Computed values

GaN, Sc at the Ga position neighboring interstitial N (Sc_{Ga}–N_{i}), charge +2, spin 1/2, about Cs symmetry, nucleus: Ga with 4 N at 1.92 to 1.97 Å, 4.68 Å from the atom with the most spin, mean of 2 alike by PBEsol on HSE06 geometries (remark: the sign means little, as η is near 1) => quadrupole coupling eQVzz/h of ⁶⁹Ga -9.63 MHz
aminated monoclinic HfO2(001), with 3.8 bridging NH2 and 3.8 bridging OH per nm², reaction N-H* + ZnEt2 → N-ZnEt* + C2H6 (first ligand exchange), cell area 1.06 nm² by transition-state theory on rev-vdW-DF2//r²SCAN+rVV10 (remark: r2SCAN+rVV10 missed its lab check on barriers) => log10 of the rate constant of crossing the barrier in s⁻¹ (from the adsorbed state, 300 °C) 2.5, log10 of the rate constant of crossing the barrier in s⁻¹ (from the adsorbed state, 400 °C) 4.2
Si(CH3)(OH)2–OSiH3 + F⁻(aq) (Si–O cleavage, low-k OSG cluster model), associative pathway, 2 additional explicit waters, etchant concentration 1 mol/L by ωB97M-V/C-PCM//B3LYP-D4 (remark: this method missed its lab check) => Gibbs energy of the reactant complex relative to the separated reactants (25 °C) 2.3 kJ/mol, Gibbs energy of the first transition state relative to the separated reactants (Si-F forms, 25 °C) 38.6 kJ/mol, Gibbs energy of the intermediate relative to the separated reactants (adduct, 25 °C) 22.6 kJ/mol, Gibbs energy of the second transition state relative to the separated reactants (Si-O breaks, 25 °C) 47.8 kJ/mol, Gibbs energy of the product complex relative to the separated reactants (25 °C) 13.8 kJ/mol
a 5-atom Pd cluster on bare wurtzite ZnO(10-10), lowest heaped or upright form by r²SCAN+rVV10 => shortest Pd-Pd distance within the cluster 2.52 Å, shortest distance to a surface O atom 2.20 Å, net Bader charge on the cluster 0.19 e, net Hirshfeld spin moment on the cluster 0.0 μB, adhesion energy against the free cluster frozen in this shape (positive if bound) 5.91 eV
a-InGaZnO4 (cooling rate 3 K/ps), O atom (bonded to 2 In and 1 Zn; 2.63 Å from the defect) at an O vacancy with one H 2.3 Å away (charge -1; as H on metal; the missing O was bonded to 2 In and 1 Ga; the metals nearest to the vacant site are Ga at 1.4 Å, In at 1.8 Å, In at 2.2 Å, Ga at 3.3 Å and Zn at 3.5 Å) by LAK on r²SCAN geometries (remark: such values missed their lab check; a learned potential made the glass; metals trap two of the electrons, and in HSE06 such forms are almost never as stable as charge +1) => quadrupole coupling C_Q of ¹⁷O 4.37 MHz
diamond-cubic Ge in Fd-3m, Bi on Ge's site next to a vacancy of Ge, at the measured lattice, charge 0, spin 1/2, about Cs symmetry, nucleus: Ge with 4 Ge at 2.45 to 2.46 Å, 4.18 Å from the atom with the most spin, mean of 2 alike by DD-PBE0 on HSE06 geometries (remark: probably depends on the cell's size; sensitive to the k-mesh) => net spin on the atom (in its Voronoi cell) 0.027 electrons
TaN in No. 187, Hf diffusing by the vacancy mechanism, Ta-site substitutional–vacancy pair, vacancy also on the Ta site by RPBE on r²SCAN geometries (remark: not checked against measurements; activation energies built on it missed their lab check) => migration barrier (within the (001) plane) 3.67 eV, upper bound on the migration barrier (in all three dimensions) 3.84 eV, top of the highest hop in which the guest moves (above the lowest guest-vacancy pair) 2.92 eV
non-crystalline Ga-Zn oxide of metal composition Ga:Zn = 1:5, O atom (bonded to 4 Zn; 2.70 Å from the defect) at interstitial H (charge -1; as H on metal; nearest metals Zn at 1.8 Å, Zn at 1.8 Å, Zn at 2.6 Å, Zn at 2.8 Å and Zn at 2.8 Å) by DFT-r2SCAN (remark: such values missed their lab check; a learned potential made the glass; usually not the lowest form at this charge) => quadrupole coupling C_Q of ¹⁷O 2.57 MHz, field-gradient asymmetry η 0.55
GaP, Ga monovacancy neighboring an interstitial H atom (V_{Ga}–H_{i}), charge -1, spin 1/2, about Cs symmetry, nucleus: H with 1 P at 1.42 Å, part of the defect, 2.98 Å from the atom with the most spin by DFT-HSE06 => principal ¹H hyperfine value (smallest in size) -1.20 MHz, principal ¹H hyperfine value (middle in size) -1.87 MHz, principal ¹H hyperfine value (largest in size) 5.93 MHz
Cl-terminated Si0.5Ge0.5(100)-(2×1) (one Cl per dimer atom), surface Cl atom (bonded to Si of the adsorbate; 3.6 Å above the adsorbate-free surface's top heavy atom) beside reacted Si2H6 (split into ClH3Si (with Cl from the slab, with no bond to the surface) and SiH3 (on Ge)), adsorbate coverage of 0.82 per nm² by HSE06 ΔSCF on r²SCAN+rVV10 geometries (remark: its lab check passed, but had no case like this; one random arrangement of the alloy; other products may be lower) => core-level Cl 2p3/2 binding energy (from the vacuum level of the adsorbate-free surface, calibrated to one measured line) 205.21 eV
SiC in P63mc, interstitial He at the threading edge (a-type) dislocation, 4H polytype, Burgers vector 1/3⟨11-20⟩, line along [0001], glide plane (1-100), lowest core structure found, one defect per 10.1 Å of line by DFT-r2SCAN => distance from He to its nearest atom (at the core, charge 0) 1.80 Å, Löwdin charge of He (at the core, charge 0) 0.15 e, distance of its best site from the core's centre (charge 0) 0.8 Å, excess Voronoi volume of its best site in the clean core (charge 0) 25.6 %
alpha-Al2O3 in No. 167, interstitial P atom (P_{i}) by G0W0 from r²SCAN + r²SCAN relaxation energies (remark: a lower state may be missing; the guest may have taken a host atom's site; the host's gap may be too narrow; not converged with the cell's size; not checked against measurements) => transition level above valence band (-1/-3) 6.94 eV